[DFT-r2SCAN] orthorhombic DyNiIn2 in Cmcm, orthorhombic: electronic DOS in a window of about ±0.2 eV centered on the Fermi energy = 1.011 states/eV per atom, spin polarisation near the Fermi level = -59.60 %, maximum site-projected spin moment = 4.696 μB
[r2SCAN+SOC] cubic Nb6PtAl in Pm-3, cubic: electronic DOS in a window of about ±0.4 eV centered on the Fermi energy = 1.113 states/eV per atom
[rev-vdW-DF2] Heusler FeCo2Ge in Fm-3m, Zn substituting for Co, 1 in 16: electronic DOS in a window of about ±0.4 eV centered on the Fermi energy = 1.132 states/eV per atom, net μ_spin per cell = 42.07 μB, maximum site-projected spin moment = 2.792 μB
[DFT-PBEsol] tetragonal Nb4O5 in P42/nmc, tetragonal, vanadium incorporated on the niobium sublattice, 1 of 16 replaced: energy of substitution = 0.52 eV
[PET-OMAD-S (machine-learned potential)] LuHf2In5 in Cmmm: polycrystalline shear wave velocity = 1.832 km s⁻¹, elastic Debye temperature θ_D = 217.8 K
[DFT-HSE06] hexagonal Sr3Ca3As4P2 in P-62m, hexagonal: mixing energy relative to Ca3As2P and Sr3As2P in the P-62m structure = 10.58 meV/atom
[DFT-HSE06] orthorhombic LaYRu2Zn in Imm2, orthorhombic, neutral yttrium-on-zinc antisite (Y_Zn), periodic cell with 30 atoms: electronic DOS in a window of about ±0.4 eV centered on the Fermi energy = 0.462 states/eV per atom
[DFT-HSE06] trigonal Pt2NiCuAl6 in P3m1, trigonal, neutral platinum self-interstitial (Pt_i), periodic cell with 30 atoms: electronic DOS in a window of about ±0.4 eV centered on the Fermi energy = 0.173 states/eV per atom
[r2SCAN+SOC] tetragonal MgLa2Al in P4/mmm, tetragonal, silicon incorporated on the aluminum sublattice (Si_Al), 1 of 8 replaced: electronic DOS in a window of about ±0.4 eV centered on the Fermi energy = 0.767 states/eV per atom
[DFT-r2SCAN] (001) orthorhombic Nb3N surface in Pnma, orthorhombic, t_film = 8.1 Å: WF = 3.53 eV
[DFT-HSE06] MgO: calculated maximum gap around the Fermi energy = 6.564 eV, calculated E_LUMO − E_HOMO = 6.564 eV; vs experimental value: band gap = 7.8 eV (magnesia)
[DFT-r2SCAN] monoclinic GeSi2 in P2/m, monoclinic, neutral vacant germanium site (Va_Ge) (site 2 of 2), 48-atom supercell, Ge-rich conditions: energy of formation = 3.88 eV
[r2SCAN+rVV10] AgBO2 in C2/c, (001) surface, 7.6 Å film: calculated bandgap energy = 2.46 eV
[WC] (010) orthorhombic CdTe surface in Pbca, orthorhombic, t_film = 4.6 Å (remark: doubtful: it includes the strain energy of another functional's geometry): specific surface energy = 0.16 J m-2
[DFT-r2SCAN] (100) tetragonal Sc3SnO surface in P4/mbm, tetragonal, t_film = 12.3 Å: WF = 2.67 eV
[PBEsol+DMFT] tetragonal Ni2B in I4/mcm, tetragonal: largest screened d-shell local moment in the paramagnetic phase = 0.079 μB, largest instantaneous d-shell magnetic moment = 1.040 μB, effective mass enhancement = 1.359
[DFT-r2SCAN] cubic ordered Hf0.5Zr0.5Al2 in F-43m, cubic: cell parameter a = 7.467 angstrom
[DFT-HSE06] Bi2Sb2S3Se3, isolated sheet: calculated maximum gap around the Fermi energy = 1.659 eV, calculated E_LUMO − E_HOMO = 1.659 eV
[DFT-PBEsol] monoclinic Ba3Sr3Au4Zn4As8 in C2/m, monoclinic: ΔH_f = -0.78 eV/atom
[DFT-HSE06] Au in Fm-3m (remark: doubtful): electronic DOS in a window of about ±0.4 eV centered on the Fermi energy = 0.309 states/eV per atom
[HSEsol] hexagonal Ca2Cu2AsSb in P-6m2, hexagonal (remark: doubtful: the average over energy may be far from the value at the Fermi level itself, and can even change the other way): electronic DOS in a window of about ±0.4 eV centered on the Fermi energy = 0.096 states/eV per atom
[DFT-r2SCAN] monoclinic La6AsS5 in C2/m, monoclinic: mean atomic volume = 26.2 A^3/atom
[DFT-r2SCAN] tetragonal TaPt12In3 in P4/mmm, tetragonal, zinc incorporated on the indium sublattice (Zn_In) (site 1 of 2), 1 of 6 replaced: energy of substitution = 0.38 eV
[PBEsol+D3] CsZnAs in P-6m2, (11-20) surface, 10.6 Å film (remark: doubtful: it includes the strain energy of another functional's geometry): specific surface energy = 0.48 J m-2
[DFT-PBEsol] monoclinic BaIrO3 in C2/c, monoclinic: ΔH_f = -1.68 eV/atom
[DFT-r2SCAN] KInSe in Cmcm: mean atomic volume = 31.5 A^3/atom
[DFT-r2SCAN] Ga4AlP4Sb in Cm: mean atomic volume = 21.9 A^3/atom
[PET-MAD-S 1.6 (machine-learned potential)] cubic Fr2TlAlF6 in Fm-3m, cubic: bulk elastic modulus = 39 GPa
[DFT (LDA)] orthorhombic BiF3 in Cmcm, orthorhombic (remark: doubtful: it includes the strain energy of another functional's geometry): ΔH_f = -2.63 eV/atom; vs experimental value: BiF3 (cubic, Fm-3m): formation enthalpy = -910.4 kJ/mol (298 K)
[DFT-HSE06] (010) monoclinic LaGa3 surface in C2/m, monoclinic, t_film = 10.6 Å: WF = 3.76 eV
[DFT-PBEsol] Bi5S7 in C2/m, neutral S vacancy (site 4 of 4), 36-atom cell, Bi-rich (remark: doubtful): energy of formation = 0.44 eV
[DFT-PBEsol] BaSrMn2F12 in R-3m (remark: doubtful): harmonic mean of the directional hole effective masses = 5.462 m₀